Simulation summary

## methylated amorphous SiO2 (a model of SiOCH), with 2.8 Si-CH3 and 1.4 OH per nm², reaction [C5H9O2]* + Ru(tmm)(CO)3 → [C5H9O2]Ru(tmm)(CO)2* + CO (Ru(tmm)(CO)3 = tricarbonyl(trimethylenemethane)ruthenium) at a full inhibitor layer of pivalic acid (bound by tBuCOOH + OH* → C5H9O2* + H2O; 0.7 per nm²), 1.45 nm² cell, gas at 10 Pa
transition-state theory on r2SCAN+rVV10 results
remark: not checked against measurements; an unconfirmed saddle; one patch of a glass that a learned potential made; the slab may have a lower form; with estimated vibrations
lg(r_net / s⁻¹) per site, competing pathways excluded, T = 150 °C: -20.7
lg(r_net / s⁻¹) per site, competing pathways excluded, T = 250 °C: -16.9
lg(r_net / s⁻¹) per site, competing pathways excluded, T = 350 °C: -14.2